Relaxed structures from a DFT study of Hf on Si's site near the interface of HfO2 on Si(001)

They can include metastable forms and reference structures, such as a clean host or a free molecule. Learned potentials proposed many of the starting structures, and made any amorphous part.

A periodic cell (H4Hf40O90Si103, charge +2), relaxed in r2SCAN:
237
Lattice="10.8885 0 0 0 10.8885 0 -0.3885 -0.5417 31.6355" pbc="T T T"
Hf 7.423 7.721 0.076
O 1.343 9.226 0.18
O 1.129 4.044 0.271
Si 5.324 10.544 0.32
Si 0.123 10.301 0.416
Si 2.348 2.959 0.494
Si 7.532 3.098 0.696
Si 10.854 5.125 0.676
Si 2.412 8.1 0.681
Si 5.982 4.961 0.781
Si 1.233 1.166 1.672
Si 6.599 1.181 1.713
Si 9.296 9.168 1.682
Si 4.006 4.021 1.812
Si 3.963 9.369 1.875
Si 9.347 3.903 1.977
Si 1.187 6.633 1.987
Si 6.713 6.452 2.413
Si 8.062 10.704 3.033
Si 5.277 2.54 3.163
Si 10.78 2.467 3.158
Si 2.655 5.322 3.249
Si 10.686 8.036 3.229
Si 2.585 10.783 3.168
Si 5.3 8.044 3.318
Si 8.216 5.21 3.548
Si 9.369 1.163 4.508
Si 1.24 3.914 4.521
Si 1.198 9.416 4.54
Si 6.717 9.451 4.543
Si 3.92 1.238 4.571
Si 6.63 3.861 4.629
Si 3.914 6.683 4.664
Si 9.487 6.718 4.747
Si 8.054 2.518 5.938
Si 2.582 2.598 5.938
Si 10.729 10.748 5.923
Si 5.324 10.775 5.91
Si -0.041 5.288 5.979
Si 5.307 5.302 5.965
Si 2.543 8.065 5.952
Si 8.029 8.083 5.965
Si 6.656 1.229 7.315
Si 1.19 1.252 7.268
Si 3.921 3.967 7.324
Si 9.397 3.95 7.261
Si 6.663 6.707 7.287
Si 3.94 9.427 7.264
Si 9.381 9.427 7.333
Si 1.241 6.687 7.356
Si 2.579 -0.1 8.612
Si 8.048 5.342 8.609
Si 5.287 8.06 8.64
Si 8.024 -0.113 8.704
Si 5.306 2.609 8.674
Si 10.749 2.616 8.651
Si 2.602 5.336 8.717
Si 10.738 8.048 8.685
Si 3.891 1.265 10.004
Si 9.379 1.296 10.018
Si 1.189 3.985 10.04
Si 6.673 4.027 9.975
Si 3.957 6.726 10.044
Si 9.359 6.69 10.025
Si 1.229 9.45 9.987
Si 6.61 9.427 10.025
Si -0.11 -0.061 11.346
Si 5.236 -0.091 11.386
Si 2.559 2.621 11.403
Si 8.035 2.701 11.354
Si 5.328 5.35 11.385
Si 10.735 5.357 11.414
Si 7.962 8.027 11.371
Si 2.58 8.102 11.372
Si 6.578 1.393 12.619
Si 9.361 9.452 12.581
Si 3.942 3.999 12.718
Si 1.244 6.736 12.722
Si 1.199 1.285 12.797
Si 9.367 4.024 12.798
Si 6.627 6.69 12.813
Si 3.882 9.451 12.793
Si 7.994 0.009 13.81
Si 10.698 8.121 13.971
Si 5.281 2.671 14.14
Si 2.651 5.384 14.097
Si 2.548 -0.062 14.206
Si -0.121 2.692 14.172
Si 8 5.339 14.216
Si 5.224 8.052 14.15
Si 6.669 9.58 15.145
Si 9.235 1.301 15.293
Si 9.456 6.751 15.409
Si 1.117 9.403 15.445
Si 1.299 4.078 15.504
Si 3.957 1.298 15.557
Si 6.592 4.009 15.612
Si 3.913 6.706 15.634
Si 8.103 8.338 16.452
Si 10.314 10.592 16.571
Si 0.327 5.856 16.718
Si 1.979 7.601 16.668
Si 5.55 -0.015 16.752
Si 7.69 2.284 16.791
Si 2.899 2.963 16.893
Si 5.136 5.202 17.109
O 9.166 9.48 17.197
O 6.643 1.097 17.321
O 6.949 7.646 17.314
O 4.022 4.014 17.568
O 10.546 0.448 18.019
H 8.398 2.826 17.975
O 4.98 9.905 17.952
H 2.161 8.016 18.075
O -0.033 5.413 18.221
O 2.317 2.345 18.281
O 5.709 5.774 18.528
Hf 5.942 8.035 19.024
Hf 9.173 10.282 19.317
O 7.677 9.019 19.371
Hf 0.949 1.436 19.462
O 1.637 10.339 19.531
O 3.88 7.947 19.554
Hf 3.641 10.05 19.703
O 10.529 2.876 19.78
O 8.547 6.188 19.823
O 8.043 0.965 19.88
O 4.283 1.117 19.909
O 5.934 3.063 20.021
Hf 10.079 4.896 19.972
Hf 3.892 3.228 20.167
O 10.08 8.793 20.286
O 2.439 4.612 20.448
Hf 6.804 5.004 20.438
O 5.463 9.789 20.608
O 8.469 3.822 20.661
O 6.491 7.174 20.734
O 10.443 0.424 20.785
Hf 6.201 0.984 20.758
O 4.775 5.121 21.023
O 2.039 2.02 21.062
Hf 3.282 6.681 21.108
Hf 8.361 7.894 21.158
Hf 9.175 2.058 21.39
O 0.322 5.327 21.537
O 1.479 7.704 21.549
Hf 0.815 9.635 21.472
O 2.908 10.121 21.63
O 7.643 9.926 21.837
O 7.268 2.006 22.186
O 3.984 2.964 22.208
Hf 1.642 3.872 22.274
O 4.401 7.714 22.296
O 9.112 6.388 22.4
O 6.864 4.986 22.491
O 5.201 0.539 22.617
O -0.249 2.891 22.559
Hf 3.165 0.934 22.713
Hf 5.685 9.165 22.7
O 10.158 8.778 22.83
O 2.963 5.541 22.888
Hf 0.132 6.819 22.979
Hf 4.947 4.63 23.156
O 7.389 8.008 23.223
O 1.011 -0.174 23.267
O 9.182 0.854 23.407
O 2.021 2.324 23.691
Hf 8.605 9.821 23.689
Hf 7.824 6.064 24.009
Hf 6.778 1.541 24.101
Hf 0.181 1.57 24.102
O 0.824 5.111 24.073
O 1.592 7.819 24.321
O 5.824 3.277 24.391
O 6.676 10.413 24.351
O 3.254 -0.157 24.476
O 5.723 6.018 24.507
O 4.924 8.667 24.704
O 9.905 6.715 24.831
O 3.599 4.367 24.951
Hf 2.541 6.104 24.954
Hf 1.602 9.671 25.242
O 8.493 4.486 25.271
O 5.174 1.328 25.576
O 0.257 2.951 25.578
O 8.834 9.711 25.685
O 0.705 0.499 25.808
O 7.974 1.603 25.786
Hf 10.503 4.894 25.797
O 7.63 7.143 25.813
Hf 4.715 10.319 25.864
Hf 5.642 7.308 26.023
Hf 4.376 3.069 26.133
O 3.643 6.885 26.484
Hf 9.389 7.857 26.549
O 1.407 5.742 26.589
O 0.316 8.811 26.703
O 3.002 9.599 26.766
Hf 7.79 3.348 26.912
O 5.819 4.082 27.032
O 6.182 9.266 27.011
Hf 8.008 -0.057 27.316
Hf 0.46 1.9 27.381
O 2.704 2.818 27.386
O 9.769 3.472 27.408
O 9.883 6.089 27.528
O 9.8 0.617 27.886
O 4.462 0.452 27.974
O 6.014 6.726 27.991
O 7.081 1.744 28.066
Hf 2.446 6.783 28.197
O 8.897 9.026 28.161
O 1.403 0.307 28.538
Hf -0.092 9.783 28.669
O 7.821 4.411 28.759
Hf 3.078 10.036 28.799
O 3.741 5.373 28.876
Hf 10.16 4.739 29.034
Hf 5.882 4.944 28.962
O 4.216 8.373 29.028
O 1.593 8.549 28.996
Hf 6.237 8.536 28.993
O 0.592 3.089 29.062
O 6.906 -0.437 29.208
Hf 2.573 3.675 29.201
O 1.244 5.467 29.225
Hf 5.639 1.209 29.333
O 4.929 3.112 29.431
O 7.614 7.32 29.956
O 10.215 10.15 30.544
O 4.34 -0.148 30.597
O 2.667 2.307 30.684
H 7.5 2.315 30.88
O 9.722 5.118 30.972
O 5.862 5.425 31.069
H 2.688 6.902 31.154
O 5.88 8.737 31.354

A periodic cell (H4Hf40O90Si103, charge +1, net moment 1 μB), relaxed in r2SCAN:
237
Lattice="10.8885 0 0 0 10.8885 0 -0.3885 -0.5417 31.6355" pbc="T T T"
O 1.061 4.079 0.189
O 1.315 9.221 0.17
Si 5.329 10.488 0.227
Si 0.093 10.292 0.412
Si 2.292 2.985 0.479
Si 7.524 3.059 0.731
Si 2.412 8.123 0.681
Si 6.026 4.954 0.805
Si 10.865 5.146 0.774
Si 9.277 9.082 1.64
Si 6.565 1.136 1.681
Si 1.189 1.188 1.667
Si 3.984 4.027 1.784
Si 3.96 9.409 1.845
Si 9.311 3.93 2.01
Si 1.218 6.659 2.027
Si 6.802 6.687 2.193
Si 8.038 10.651 2.985
Si 5.264 2.535 3.131
Si 2.572 10.809 3.146
Si 10.762 2.489 3.17
Si 10.683 8.047 3.241
Si 2.67 5.317 3.26
Si 5.291 8.073 3.266
Si 8.118 5.314 3.48
Si 9.348 1.135 4.472
Si 1.241 3.917 4.531
Si 1.207 9.431 4.531
Si 6.703 9.443 4.534
Si 3.914 1.248 4.56
Si 6.62 3.882 4.585
Si 3.95 6.698 4.634
Si 9.47 6.713 4.731
Si 8.032 2.526 5.888
Si 2.579 2.6 5.938
Si 2.557 8.069 5.927
Si 5.321 10.784 5.895
Si 10.722 10.754 5.905
Si -0.058 5.293 5.967
Si 5.307 5.303 5.951
Si 8.024 8.086 5.954
Si 9.39 3.936 7.241
Si 1.188 1.247 7.264
Si 6.658 1.237 7.301
Si 3.925 3.97 7.318
Si 1.248 6.691 7.333
Si 6.666 6.703 7.28
Si 3.944 9.427 7.254
Si 9.38 9.428 7.321
Si 2.576 -0.102 8.602
Si 10.742 2.617 8.636
Si 8.05 5.335 8.595
Si 5.288 8.059 8.628
Si 8.019 -0.108 8.685
Si 5.307 2.612 8.662
Si 2.598 5.342 8.703
Si 10.741 8.053 8.665
Si 3.9 1.255 9.997
Si 9.384 1.288 10.013
Si 1.195 3.977 10.031
Si 6.682 4.02 9.972
Si 3.963 6.72 10.039
Si 9.373 6.68 10.011
Si 1.236 9.44 9.983
Si 6.619 9.419 10.018
Si -0.106 -0.066 11.335
Si 8.041 2.695 11.344
Si 5.243 -0.096 11.373
Si 2.563 2.615 11.387
Si 5.334 5.345 11.375
Si 10.742 5.352 11.402
Si 7.969 8.02 11.352
Si 2.586 8.098 11.364
Si 6.59 1.381 12.617
Si 9.368 9.443 12.575
Si 3.949 3.988 12.714
Si 1.253 6.728 12.72
Si 1.211 1.275 12.791
Si 9.379 4.015 12.793
Si 6.64 6.681 12.807
Si 3.896 9.441 12.791
Si 8 -0.001 13.796
Si 10.705 8.113 13.958
Si 5.286 2.662 14.129
Si 2.66 5.375 14.086
Si 5.238 8.045 14.14
Si 2.559 -0.068 14.198
Si -0.108 2.684 14.162
Si 8.013 5.332 14.207
Si 6.689 9.568 15.15
Si 9.248 1.285 15.283
Si 9.471 6.744 15.41
Si 1.126 9.393 15.437
Si 1.316 4.068 15.509
Si 3.969 1.287 15.566
Si 6.602 3.998 15.608
Si 3.928 6.693 15.63
Si 8.122 8.328 16.441
Si 10.329 10.584 16.563
Si 5.565 -0.023 16.744
Si 0.339 5.846 16.709
Si 1.99 7.589 16.656
Si 7.702 2.272 16.774
Si 2.915 2.956 16.889
Si 5.15 5.193 17.107
O 9.183 9.472 17.206
O 6.66 1.086 17.325
O 6.98 7.643 17.333
O 4.037 4.006 17.585
O 10.563 0.445 18.015
H 8.416 2.815 17.956
O 5.002 9.901 17.964
H 2.171 8.008 18.063
O -0.027 5.418 18.222
O 2.331 2.347 18.289
O 5.724 5.767 18.532
Hf 5.955 8.035 19.017
Hf 9.186 10.277 19.306
O 7.681 9.027 19.392
Hf 0.958 1.436 19.453
O 1.648 10.339 19.535
O 3.89 7.946 19.564
Hf 3.655 10.05 19.7
O 10.535 2.876 19.78
O 8.56 6.195 19.845
O 8.053 0.955 19.889
O 4.291 1.12 19.919
O 5.938 3.066 20.036
Hf 10.092 4.899 19.967
Hf 3.897 3.232 20.161
O 10.082 8.796 20.3
Hf 6.807 5.01 20.442
O 2.446 4.622 20.455
O 5.463 9.794 20.628
O 8.474 3.825 20.658
O 6.496 7.176 20.739
O 10.453 0.425 20.782
Hf 6.209 0.981 20.762
O 4.782 5.13 21.031
O 2.045 2.025 21.062
Hf 3.29 6.685 21.114
Hf 8.36 7.895 21.169
Hf 9.182 2.062 21.381
O 0.324 5.329 21.543
Hf 0.824 9.641 21.47
O 1.482 7.708 21.558
O 2.917 10.124 21.631
O 7.627 9.928 21.867
O 7.28 2.008 22.189
O 3.98 2.982 22.212
Hf 1.657 3.875 22.277
O 4.407 7.711 22.313
O 9.115 6.398 22.425
O 6.868 4.999 22.503
O 5.211 0.556 22.625
O -0.24 2.891 22.554
Hf 3.173 0.938 22.711
Hf 5.682 9.166 22.726
O 2.97 5.547 22.901
O 10.165 8.789 22.85
Hf 0.138 6.822 22.987
Hf 4.952 4.65 23.169
O 7.387 8.009 23.249
O 1.022 -0.168 23.26
O 9.188 0.849 23.416
O 2.029 2.324 23.695
Hf 8.603 9.821 23.7
Hf 7.814 6.068 24.032
Hf 6.762 1.541 24.094
Hf 0.184 1.571 24.09
O 0.834 5.117 24.079
O 1.606 7.813 24.33
O 5.821 3.279 24.391
O 6.66 10.413 24.374
O 3.273 -0.184 24.456
O 5.727 6.024 24.548
O 4.938 8.635 24.741
O 9.911 6.723 24.849
O 3.598 4.362 24.962
Hf 2.558 6.11 24.979
Hf 1.611 9.673 25.228
O 8.504 4.485 25.282
O 5.149 1.325 25.559
O 0.238 2.952 25.566
O 8.798 9.694 25.7
O 0.715 0.506 25.797
O 7.955 1.605 25.79
Hf 10.523 4.906 25.792
O 7.639 7.115 25.864
Hf 4.728 10.303 25.877
Hf 4.38 3.061 26.135
Hf 5.664 7.32 26.107
O 3.664 6.855 26.527
O 1.415 5.744 26.603
Hf 9.398 7.867 26.563
O 0.309 8.833 26.684
O 2.993 9.591 26.753
Hf 7.817 3.329 26.909
O 5.857 4.077 27.01
O 6.149 9.25 27.066
Hf 7.98 -0.085 27.343
Hf 0.464 1.895 27.363
O 2.687 2.824 27.369
O 9.789 3.499 27.408
O 9.904 6.088 27.551
O 4.454 0.443 27.946
O 9.786 0.637 27.868
O 7.08 1.748 28.085
O 6.024 6.723 28.102
Hf 2.488 6.82 28.248
O 8.921 9.042 28.171
O 1.404 0.327 28.522
Hf -0.099 9.81 28.669
O 7.864 4.427 28.798
Hf 3.065 10.034 28.791
Hf 5.858 4.892 28.927
O 3.747 5.372 28.943
Hf 10.174 4.738 29.014
O 4.111 8.314 28.99
O 1.548 8.564 28.995
O 0.58 3.096 29.052
O 6.889 -0.445 29.203
Hf 2.57 3.671 29.192
Hf 6.193 8.513 29.195
Hf 5.612 1.185 29.325
O 1.23 5.479 29.254
O 4.858 3.076 29.362
O 7.735 7.4 29.995
O 4.277 -0.131 30.544
O 10.208 10.177 30.542
O 2.623 2.32 30.678
H 7.476 2.337 30.898
O 6.129 5.219 30.998
O 9.626 5.276 31.082
H 2.661 6.906 31.151
O 5.825 8.757 31.22
Hf 7.878 6.373 31.498

A periodic cell (H4Hf40O90Si103), relaxed in r2SCAN:
237
Lattice="10.8885 0 0 0 10.8885 0 -0.3885 -0.5417 31.6355" pbc="T T T"
O 1.349 9.249 0.15
O 1.072 4.086 0.182
Si 5.321 10.495 0.245
Si 0.124 10.319 0.43
Si 2.302 2.99 0.485
Si 7.506 3.058 0.723
Si 2.417 8.133 0.681
Si 6.018 4.957 0.817
Si 10.867 5.143 0.774
Si 9.315 9.1 1.587
Si 6.566 1.136 1.687
Si 1.208 1.203 1.667
Si 3.991 4.03 1.767
Si 3.964 9.403 1.862
Si 9.304 3.927 1.999
Si 1.217 6.665 2.021
Si 6.806 6.698 2.133
Si 8.053 10.638 2.964
Si 5.262 2.537 3.132
Si 10.76 2.493 3.164
Si 2.669 5.315 3.247
Si 10.683 8.061 3.225
Si 2.578 10.813 3.152
Si 5.296 8.043 3.261
Si 8.084 5.311 3.454
Si 9.348 1.126 4.46
Si 1.243 3.917 4.522
Si 1.21 9.421 4.527
Si 6.708 9.429 4.512
Si 3.923 1.244 4.563
Si 6.634 3.87 4.585
Si 3.948 6.694 4.627
Si 9.462 6.701 4.694
Si 8.03 2.51 5.888
Si 2.578 2.597 5.931
Si -0.064 5.295 5.949
Si 5.305 5.291 5.941
Si 2.557 8.06 5.925
Si 8.028 8.075 5.937
Si 10.724 10.749 5.897
Si 5.332 10.773 5.886
Si 9.395 3.928 7.23
Si 3.952 9.416 7.247
Si 1.191 1.239 7.259
Si 6.667 1.216 7.303
Si 3.93 3.961 7.315
Si 1.246 6.682 7.326
Si 6.669 6.693 7.268
Si 9.382 9.415 7.311
Si 2.58 -0.111 8.594
Si 10.745 2.611 8.63
Si 8.051 5.326 8.585
Si 5.293 8.049 8.622
Si 8.022 -0.125 8.685
Si 5.309 2.599 8.656
Si 2.597 5.333 8.697
Si 10.741 8.045 8.66
Si 3.906 1.24 9.994
Si 9.391 1.275 10.008
Si 1.2 3.965 10.028
Si 6.688 4.008 9.966
Si 3.968 6.708 10.034
Si 9.376 6.668 10.006
Si 1.241 9.428 9.978
Si 6.626 9.401 10.02
Si -0.1 -0.077 11.331
Si 8.046 2.682 11.339
Si 5.248 -0.109 11.37
Si 2.568 2.602 11.385
Si 5.338 5.332 11.371
Si 10.745 5.34 11.398
Si 7.973 8.005 11.354
Si 2.591 8.087 11.36
Si 6.597 1.367 12.616
Si 9.374 9.429 12.573
Si 3.955 3.974 12.713
Si 1.258 6.716 12.718
Si 1.217 1.261 12.79
Si 9.384 4.001 12.791
Si 6.646 6.666 12.807
Si 3.901 9.427 12.79
Si 8.005 -0.015 13.793
Si 10.71 8.103 13.958
Si 5.291 2.649 14.127
Si 2.664 5.362 14.082
Si 5.243 8.032 14.139
Si 2.564 -0.082 14.199
Si -0.103 2.671 14.16
Si 8.017 5.318 14.208
Si 6.694 9.554 15.151
Si 9.253 1.271 15.282
Si 9.476 6.733 15.41
Si 1.131 9.381 15.441
Si 1.32 4.056 15.507
Si 3.974 1.275 15.567
Si 6.606 3.985 15.61
Si 3.933 6.68 15.628
Si 8.127 8.316 16.442
Si 10.333 10.572 16.566
Si 5.57 -0.035 16.744
Si 0.342 5.833 16.708
Si 1.995 7.573 16.656
Si 7.708 2.257 16.772
Si 2.918 2.945 16.886
Si 5.152 5.181 17.107
O 9.186 9.462 17.212
O 6.667 1.072 17.327
O 6.988 7.632 17.339
O 4.038 3.995 17.586
O 10.564 0.436 18.019
H 8.424 2.797 17.954
O 5.007 9.891 17.968
H 2.177 7.986 18.065
O -0.028 5.409 18.223
O 2.327 2.339 18.286
O 5.722 5.759 18.534
Hf 5.956 8.028 19.015
Hf 9.185 10.273 19.31
O 7.678 9.024 19.395
Hf 0.959 1.432 19.456
O 1.652 10.336 19.54
O 3.892 7.944 19.57
Hf 3.66 10.048 19.705
O 10.535 2.871 19.781
O 8.054 0.952 19.895
O 4.296 1.118 19.917
O 8.561 6.191 19.851
O 5.94 3.063 20.047
Hf 10.092 4.895 19.97
Hf 3.898 3.229 20.171
O 10.078 8.794 20.308
O 2.447 4.622 20.459
Hf 6.808 5.006 20.45
O 5.464 9.793 20.636
O 8.476 3.822 20.664
O 6.495 7.17 20.738
O 10.454 0.422 20.784
Hf 6.21 0.977 20.773
O 4.782 5.129 21.038
O 2.048 2.025 21.062
Hf 3.294 6.685 21.123
Hf 8.354 7.895 21.176
Hf 9.183 2.057 21.388
O 0.322 5.332 21.545
Hf 0.827 9.641 21.476
O 1.485 7.708 21.562
O 2.921 10.123 21.635
O 7.628 9.929 21.87
O 7.283 2.003 22.199
O 3.98 2.982 22.219
Hf 1.655 3.878 22.282
O 4.41 7.712 22.32
O 9.114 6.404 22.431
O 6.868 4.999 22.51
O 5.208 0.556 22.629
O -0.241 2.893 22.555
Hf 3.169 0.936 22.723
Hf 5.679 9.172 22.741
O 2.97 5.545 22.908
O 10.172 8.795 22.86
Hf 0.138 6.824 22.994
Hf 4.953 4.651 23.181
O 1.033 -0.158 23.256
O 7.386 8.013 23.25
O 9.197 0.846 23.415
O 2.027 2.331 23.697
Hf 8.604 9.822 23.708
Hf 7.815 6.071 24.043
Hf 6.765 1.546 24.11
Hf 0.185 1.574 24.096
O 0.831 5.119 24.08
O 1.609 7.815 24.331
O 5.817 3.28 24.395
O 6.664 10.418 24.374
O 3.275 -0.173 24.467
O 5.728 6.03 24.552
O 4.936 8.646 24.749
O 9.911 6.727 24.854
O 3.602 4.364 24.976
Hf 2.556 6.109 24.989
Hf 1.61 9.672 25.242
O 8.501 4.489 25.285
O 5.155 1.331 25.58
O 0.239 2.956 25.566
O 8.796 9.698 25.705
O 0.712 0.509 25.797
O 7.96 1.61 25.792
Hf 10.521 4.909 25.801
O 7.639 7.124 25.866
Hf 4.722 10.31 25.897
Hf 5.664 7.326 26.118
Hf 4.387 3.069 26.16
O 3.658 6.865 26.529
O 1.413 5.743 26.606
Hf 9.402 7.873 26.575
O 0.309 8.833 26.677
O 2.988 9.6 26.761
Hf 7.815 3.337 26.926
O 5.865 4.094 27.012
O 6.149 9.255 27.067
Hf 7.98 -0.079 27.352
Hf 0.466 1.903 27.369
O 2.68 2.827 27.371
O 9.795 3.509 27.408
O 9.902 6.095 27.557
O 9.785 0.648 27.873
O 4.456 0.437 27.962
O 7.074 1.75 28.084
O 6.009 6.728 28.101
O 8.927 9.051 28.178
Hf 2.496 6.83 28.262
O 1.405 0.336 28.521
Hf -0.102 9.825 28.691
O 7.867 4.421 28.789
Hf 3.061 10.041 28.813
Hf 10.176 4.745 29.027
Hf 5.866 4.907 28.956
O 3.747 5.375 28.95
O 4.097 8.312 28.991
O 1.539 8.572 28.992
O 0.578 3.102 29.056
O 6.891 -0.44 29.204
Hf 2.571 3.674 29.201
Hf 6.19 8.517 29.212
Hf 5.614 1.19 29.344
O 4.854 3.077 29.33
O 1.23 5.487 29.255
O 7.709 7.396 29.98
O 4.267 -0.127 30.55
O 10.232 10.206 30.551
O 2.624 2.317 30.673
H 7.443 2.312 30.885
O 6.13 5.212 31.002
O 9.63 5.28 31.081
H 2.673 6.916 31.152
O 5.814 8.771 31.218
Hf 7.91 6.434 31.538

A periodic cell (H4Hf40O90Si103, charge -1, net moment 1 μB), relaxed in r2SCAN:
237
Lattice="10.8885 0 0 0 10.8885 0 -0.3885 -0.5417 31.6355" pbc="T T T"
O 1.43 9.337 0.144
O 1.202 4.143 0.266
Hf 7.76 8.235 0.293
Si 0.27 10.468 0.427
Si 5.317 10.694 0.366
Si 2.428 3.072 0.537
Si 7.489 3.115 0.719
Si 5.857 4.885 0.722
Si -0.005 5.18 0.675
Si 2.447 8.177 0.695
Si 1.318 1.296 1.679
Si 6.577 1.262 1.809
Si 9.548 9.475 1.816
Si 4.011 4.05 1.926
Si 9.343 3.963 1.937
Si 3.987 9.442 1.893
Si 6.713 6.582 2.046
Si 1.196 6.712 1.992
Si 8.075 10.815 3.112
Si 2.611 -0.034 3.191
Si 10.779 2.55 3.152
Si 5.272 2.593 3.276
Si 2.644 5.397 3.286
Si 5.336 8.057 3.256
Si 10.747 8.103 3.296
Si 8.115 5.333 3.396
Si 1.24 3.97 4.545
Si 6.727 9.46 4.538
Si 3.932 1.265 4.644
Si 9.397 1.258 4.559
Si 6.673 3.957 4.639
Si 1.25 9.48 4.591
Si 9.443 6.743 4.69
Si 3.954 6.759 4.658
Si 5.349 -0.097 5.934
Si 10.744 -0.082 5.947
Si 2.575 2.646 5.966
Si 8.058 2.61 5.964
Si -0.073 5.345 5.963
Si 5.317 5.36 5.976
Si 2.588 8.119 5.98
Si 8.04 8.115 5.966
Si 1.205 1.291 7.311
Si 6.687 1.261 7.33
Si 3.942 4.008 7.338
Si 9.417 4.002 7.301
Si 1.252 6.725 7.345
Si 6.68 6.747 7.313
Si 3.976 9.457 7.314
Si 9.397 9.456 7.341
Si 2.594 -0.066 8.634
Si 8.06 5.385 8.633
Si 8.034 -0.085 8.708
Si 5.317 2.638 8.674
Si 10.756 2.656 8.675
Si 2.603 5.372 8.715
Si 5.31 8.087 8.673
Si 10.753 8.083 8.684
Si 3.92 1.283 10.026
Si 9.399 1.31 10.038
Si 6.695 4.044 9.989
Si 9.392 6.716 10.046
Si 1.251 9.463 10.006
Si 1.217 4.006 10.063
Si 3.975 6.738 10.063
Si 6.643 9.444 10.056
Si -0.095 -0.047 11.347
Si 5.257 -0.072 11.389
Si 2.579 2.636 11.408
Si 8.049 2.714 11.354
Si -0.13 5.376 11.42
Si 5.344 5.357 11.389
Si 7.986 8.045 11.38
Si 2.596 8.113 11.377
Si 6.602 1.401 12.633
Si 9.387 9.461 12.598
Si 3.972 3.995 12.734
Si 1.277 6.736 12.743
Si 1.224 1.288 12.803
Si 9.394 4.028 12.803
Si 6.657 6.691 12.82
Si 3.909 9.454 12.801
Si 8.011 0.015 13.789
Si -0.168 8.12 13.951
Si 5.296 2.664 14.134
Si 2.68 5.378 14.088
Si 5.248 8.051 14.138
Si 2.567 -0.06 14.197
Si -0.098 2.694 14.165
Si 8.024 5.338 14.209
Si 6.698 9.579 15.141
Si 9.252 1.294 15.284
Si 9.491 6.75 15.402
Si 1.135 9.397 15.43
Si 1.332 4.074 15.512
Si 3.98 1.284 15.57
Si 6.613 3.996 15.607
Si 3.945 6.693 15.632
Si 8.132 8.328 16.412
Si 10.336 10.583 16.537
Si 2.003 7.593 16.64
Si 5.572 -0.031 16.736
Si 0.355 5.854 16.696
Si 7.702 2.266 16.77
Si 2.927 2.953 16.883
Si 5.159 5.183 17.092
O 9.19 9.472 17.198
O 6.66 1.081 17.332
O 7.006 7.634 17.325
O 4.048 4 17.595
O 10.583 0.429 18.003
H 8.41 2.81 17.956
H 2.186 8.023 18.046
O 5.013 9.879 17.96
O -0.02 5.416 18.212
O 2.355 2.338 18.297
O 5.741 5.755 18.522
Hf 5.964 8.009 18.99
Hf 9.203 10.249 19.28
Hf 0.969 1.409 19.433
O 7.687 9.009 19.394
O 1.656 10.31 19.534
O 3.897 7.905 19.564
Hf 3.662 10.012 19.686
O 10.556 2.856 19.771
O 8.566 6.177 19.84
O 8.062 0.918 19.871
O 4.301 1.08 19.912
Hf 10.098 4.88 19.943
O 5.942 3.03 20.02
Hf 3.902 3.19 20.142
O 10.086 8.77 20.291
Hf 6.804 4.981 20.413
O 2.448 4.58 20.455
O 8.477 3.796 20.619
O 5.461 9.76 20.621
O 6.495 7.151 20.72
O 10.462 0.399 20.766
Hf 6.221 0.933 20.753
O 4.785 5.086 21.02
O 2.051 1.987 21.052
Hf 3.312 6.642 21.112
Hf 8.354 7.874 21.151
Hf 9.186 2.035 21.355
O 0.321 5.308 21.528
Hf 0.834 9.611 21.462
O 1.494 7.675 21.56
O 2.929 10.097 21.626
O 7.6 9.932 21.874
O 7.29 1.974 22.166
O 4.002 2.918 22.201
Hf 1.64 3.835 22.254
O 4.401 7.687 22.303
O 9.114 6.381 22.41
O -0.253 2.857 22.541
O 6.875 4.972 22.468
O 5.217 0.519 22.63
Hf 3.173 0.914 22.711
Hf 5.669 9.149 22.721
O 10.159 8.769 22.841
O 3.001 5.461 22.913
Hf 0.138 6.799 22.982
Hf 4.984 4.553 23.179
O 7.382 7.993 23.225
O 1.034 -0.21 23.252
O 9.189 0.808 23.397
O 2.012 2.298 23.667
Hf 8.592 9.789 23.696
Hf 7.813 6.038 23.996
Hf 0.18 1.525 24.077
Hf 6.773 1.524 24.079
O 0.831 5.079 24.053
O 1.611 7.768 24.326
O 5.944 3.272 24.363
O 6.645 10.394 24.412
O 3.261 -0.183 24.478
O 5.699 6.018 24.474
O 4.913 8.646 24.709
O 9.913 6.7 24.832
Hf 2.579 6.023 24.936
O 3.641 4.281 25.082
O 8.521 4.463 25.215
Hf 1.614 9.624 25.241
O 0.219 2.91 25.531
O 5.124 1.376 25.6
O 8.822 9.668 25.693
O 0.693 0.455 25.791
O 7.975 1.562 25.766
Hf 10.499 4.86 25.77
O 7.622 7.095 25.813
Hf 4.735 10.321 25.863
Hf 5.632 7.289 26.025
Hf 4.365 3.036 26.395
O 3.624 6.885 26.457
O 1.394 5.705 26.554
Hf 9.381 7.821 26.554
O 0.312 8.768 26.696
O 3.005 9.551 26.763
Hf 7.792 3.33 26.856
O 5.933 4.203 26.887
O 6.168 9.219 27.018
Hf 7.995 -0.084 27.302
O 2.49 2.742 27.344
Hf 0.458 1.885 27.352
O 9.773 3.452 27.363
O 9.867 6.054 27.515
O 4.464 0.359 27.931
O 9.787 0.568 27.877
O 7.081 1.741 28.031
O 5.997 6.74 28.007
Hf 2.359 6.738 28.128
O 8.889 8.972 28.189
O 1.397 0.278 28.542
O 7.817 4.371 28.74
O 3.668 5.328 28.697
Hf -0.108 9.768 28.687
O 4.726 2.994 28.763
Hf 3.064 9.992 28.791
Hf 5.847 4.93 28.879
Hf 10.086 4.695 29.032
O 1.579 8.518 28.976
O 0.512 3.035 29.097
O 4.238 8.395 29.136
Hf 6.229 8.5 29.056
O 6.88 -0.434 29.151
Hf 2.486 3.67 29.159
O 1.19 5.434 29.181
Hf 5.609 1.198 29.268
O 7.468 7.232 30.112
O 4.341 -0.036 30.604
O 10.241 10.203 30.556
O 2.783 2.456 30.723
O 5.413 4.879 30.822
H 7.329 2.244 30.875
O 9.77 5.162 30.955
H 2.704 6.95 31.172
O 5.998 8.997 31.412
